{"compound": "triclinic Hf2Zr2RuRh3", "space_group": "P1", "method": "r2SCAN+SOC", "remark": "doubtful: it includes the strain energy of another functional's geometry", "energy relative to the Amm2 ordering with 40% unlike pairs [meV per atom]": 29.73}